Compound & Space group & Case & Theory & ¹¹B Fermi contact term A$_{iso}$ [MHz] & Dipolar hyperfine coupling T of ¹¹B (A∥ = a$_{iso}$ + 2T) [MHz] & Integrated spin magnetization in the atom's Voronoi volume [electrons] \\
\hline
boron nitride & F-43m & V$_\text{N}$ center, charge +2, spin 1/2, about Td symmetry, nucleus: B with 4 N at 1.55 to 1.57 Å, 2.57 Å from the atom with the most spin, mean of 12 alike & DD-PBE0 on HSE06 geometries & 2.51 & 0.67 & 0.003 \\